Computed values

Crystal, Case, Functional, Remark, "Mean formation energy per adsorbate (11.2 per nm², against Cl2(g)) [eV]"
Cl adlayer on the mixed Al/Sc-terminated Al3Sc(111) surface, slab area 1.16 × 10⁻¹⁴ cm² per cell, RPBE//rev-vdW-DF2, not checked against measurements; the surface itself rearranges, -1.61